First-principles data

A Zn atom (neighbours O at 1.92, 1.94 and 2.14 Å; H at 1.62 Å; nearest metal Zn at 2.66 Å; 1.62 Å from the defect) at interstitial H (charge -1; as H on metal; nearest metals Zn at 1.6 Å, Zn at 1.9 Å, Zn at 2.1 Å, Zn at 3.0 Å and Zn at 3.1 Å) in amorphous In-Zn oxide (In:Zn = 1:5) was studied in HSE06 ΔSCF on r2SCAN geometries (remark: not checked against measurements; a learned potential made the glass; usually not the lowest form at this charge; without the cell's charged background, about 0.2 eV higher per unit of positive charge), where its Zn 2p XPS binding energy shift vs. the mean over Zn atoms in the defect-free film equals 0.20 eV.

A Zn atom (with a share of the trapped electrons; neighbours O at 1.98, 2.01 and 2.08 Å; nearest metal Ga at 2.50 Å; 1.42 Å from the defect) at an O vacancy with one H 2.4 Å away (charge -1; as H on metal; the missing O was bonded to 2 Ga and 1 Zn; the metals nearest to the vacant site are Zn at 1.4 Å, Ga at 1.4 Å, Ga at 2.0 Å, Zn at 3.4 Å and Zn at 3.7 Å) in a-InGaZnO4 model prepared by cooling at 3 K/ps was studied in HSE06 ΔSCF on r2SCAN geometries (remark: not checked against measurements; a learned potential made the glass; it may ionize in a larger cell; metals trap two of the electrons, and in HSE06 such forms are almost never as stable as charge +1; without the cell's charged background, about 0.2 eV higher per unit of positive charge), where its Zn 2p XPS binding energy shift vs. the mean over Zn atoms in the defect-free film equals -0.42 eV.

Within HSE06 ΔSCF on r2SCAN geometries, a Zn atom (neighbours O at 1.92, 2.00 and 2.12 Å; H at 1.63 Å; nearest metal Ga at 2.93 Å; 1.64 Å from the defect) at an O vacancy with one H 3.8 Å away (charge -1; as H on metal; the missing O was bonded to 1 In, 1 Ga and 2 Zn; the metals nearest to the vacant site are Zn at 1.6 Å, In at 1.6 Å, Zn at 2.1 Å, Zn at 2.4 Å and Ga at 2.9 Å) in amorphous In-Ga-Zn oxide (In:Ga:Zn = 1:1:4) (remark: not checked against measurements; a learned potential made the glass; it may ionize in a larger cell; metals trap two of the electrons, and in HSE06 such forms are almost never as stable as charge +1; without the cell's charged background, about 0.2 eV higher per unit of positive charge) is found to have a Zn 2p XPS binding energy shift vs. the mean over Zn atoms in the defect-free film of 0.60 eV.

Within HSE06 ΔSCF on r2SCAN geometries, a Zn atom (with a share of the trapped electrons; neighbours O at 1.90, 1.93, 1.96 and 2.20 Å; nearest metal Zn at 2.92 Å; 2.23 Å from the defect) at an O vacancy (charge 0; the missing O was bonded to 2 In and 2 Zn; nearest metals Zn at 2.1 Å, Zn at 2.2 Å, In at 2.3 Å, In at 2.6 Å and Zn at 3.3 Å) in In-Zn-O in the amorphous phase (In:Zn at. ratio 1:2) (remark: not checked against measurements; a learned potential made the glass) is found to have a Zn 2p XPS binding energy shift vs. the mean over Zn atoms in the defect-free film of 0.08 eV.

A Zn atom (with a share of the trapped electrons; neighbours O at 2.04, 2.05 and 2.07 Å; nearest metal Ga at 2.42 Å; 5.19 Å from the defect) at interstitial H (charge -1; as a hydroxyl; nearest metals Ga at 2.4 Å, Ga at 2.6 Å, Ga at 2.8 Å, Ga at 2.9 Å and Ga at 3.1 Å) in Ga-Zn-O in the amorphous phase (Ga:Zn at. ratio 2:1) was studied in LAK ΔSCF on r2SCAN geometries (remark: not checked against measurements; a learned potential made the glass; metals trap two of the electrons; without the cell's charged background, about 0.2 eV higher per unit of positive charge), where its Zn 2p XPS binding energy shift vs. the mean over Zn atoms in the defect-free film equals -0.33 eV.

Within HSE06 ΔSCF on r2SCAN geometries, a Zn atom (neighbours O at 1.96, 2.08, 2.09 and 2.22 Å; H at 1.88 Å; nearest metal Zn at 2.96 Å; 1.88 Å from the defect) at an O vacancy holding one H (charge +1; as H on metal; the missing O was bonded to 4 Zn; nearest metals Zn at 1.9 Å, Zn at 2.0 Å, Zn at 2.0 Å, Zn at 3.0 Å and Zn at 3.5 Å) in In-Zn-O in the amorphous phase (In:Zn at. ratio 1:3) (remark: not checked against measurements; a learned potential made the glass; without the cell's charged background, about 0.2 eV higher per unit of positive charge) is found to have a Zn 2p XPS binding energy shift vs. the mean over Zn atoms in the defect-free film of 0.30 eV.